Calculated properties

Pd2Pt7AuAg (space group Cm) by EAM (force field) => compression modulus 257 GPa